We ran r2SCAN meta-GGA on TiN (Fm3̄m) (biaxial tension, ε_xx = ε_yy, σ_zz = 0, z ⊥ (100)) and found that its in-plane Cauchy stress (σ_1 + σ_2)/2 under 0.8% biaxial strain is 5.35 GPa, its in-plane Cauchy stress (σ_1 + σ_2)/2 under 2% biaxial strain is 12.2 GPa and its in-plane Cauchy stress (σ_1 + σ_2)/2 under 4% biaxial strain is 21.4 GPa.
When NiAl (Pm3̄m) (biaxial tension, ε_xx = ε_yy, σ_zz = 0, z ⊥ (111)) is calculated with r2SCAN meta-GGA (remark: past the first instability in r2SCAN), the in-plane Cauchy stress (σ_1 + σ_2)/2 under 10% biaxial strain is 25.8 GPa, the in-plane Cauchy stress (σ_1 + σ_2)/2 under 12% biaxial strain is 28.1 GPa, the in-plane Cauchy stress (σ_1 + σ_2)/2 under 14% biaxial strain is 29.7 GPa, the in-plane Cauchy stress (σ_1 + σ_2)/2 under 16% biaxial strain is 30.7 GPa, the in-plane Cauchy stress (σ_1 + σ_2)/2 under 18% biaxial strain is 31.1 GPa and the in-plane Cauchy stress (σ_1 + σ_2)/2 under 20% biaxial strain is 31.1 GPa.
When GaAs (F-43m) (in biaxial tension in (111), equal strains in the plane, free along its normal) is calculated with r2SCAN meta-GGA, the in-plane Cauchy stress (σ_1 + σ_2)/2 under 12% biaxial strain is 11.6 GPa, the in-plane Cauchy stress (σ_1 + σ_2)/2 under 14% biaxial strain is 12.2 GPa, the in-plane Cauchy stress (σ_1 + σ_2)/2 under 16% biaxial strain is 12.6 GPa, the in-plane Cauchy stress (σ_1 + σ_2)/2 under 18% biaxial strain is 12.8 GPa, the in-plane Cauchy stress (σ_1 + σ_2)/2 under 20% biaxial strain is 12.9 GPa and the in-plane Cauchy stress (σ_1 + σ_2)/2 under 22% biaxial strain is 12.8 GPa.
We ran DFT (PBEsol) on Mo (Im3̄m) (biaxial tension, ε_xx = ε_yy, σ_zz = 0, z ⊥ (100)) and found that its in-plane Cauchy stress (σ_1 + σ_2)/2 under 0.8% biaxial strain is 4.29 GPa, its in-plane Cauchy stress (σ_1 + σ_2)/2 under 2% biaxial strain is 10.3 GPa, its in-plane Cauchy stress (σ_1 + σ_2)/2 under 4% biaxial strain is 18.8 GPa, its in-plane Cauchy stress (σ_1 + σ_2)/2 under 6% biaxial strain is 25.6 GPa, its in-plane Cauchy stress (σ_1 + σ_2)/2 under 8% biaxial strain is 29.1 GPa and its in-plane Cauchy stress (σ_1 + σ_2)/2 under 9% biaxial strain is 29.1 GPa.
We ran r2SCAN meta-GGA on SiO₂ (P3₁21) (α-quartz type, equibiaxial tensile strain in the (0001) plane, relaxed along the plane normal) (remark: past the peak, where the crystal may have given way; past the first instability in r2SCAN) and found that its in-plane Cauchy stress (σ_1 + σ_2)/2 under 40% biaxial strain is 52.0 GPa.
We ran DFT (PBEsol) on InP (F4̄3m) (biaxial tension, ε_xx = ε_yy, σ_zz = 0, z ⊥ (110)) and found that its in-plane Cauchy stress (σ_1 + σ_2)/2 under 12% biaxial strain is 10.6 GPa, its in-plane Cauchy stress (σ_1 + σ_2)/2 under 14% biaxial strain is 11.2 GPa, its in-plane Cauchy stress (σ_1 + σ_2)/2 under 16% biaxial strain is 11.5 GPa, its in-plane Cauchy stress (σ_1 + σ_2)/2 under 18% biaxial strain is 11.6 GPa, its in-plane Cauchy stress (σ_1 + σ_2)/2 under 20% biaxial strain is 11.4 GPa and its in-plane Cauchy stress (σ_1 + σ_2)/2 under 22% biaxial strain is 11.1 GPa.